{"compound": "adsorbed Re cluster of size n = 2 on an isolated MoS2 monolayer with a 1/16 fraction of S vacancies in its top S plane", "system": "lowest-energy isomer identified, without surface reaction", "method": "HSE06+D3(BJ)//r²SCAN+rVV10", "remark": "the same calculation in r2SCAN+rVV10 missed its lab check; rests on an intact structure that is metastable against reacting with the surface; the flat form isn't level", "binding energy per atom relative to free atoms (positive = bound) [eV]": 4.37}